DFT-r2SCAN gives CuMnSe$_2$(110) surface in I-42d, no. 122 a work function of 5.78 eV.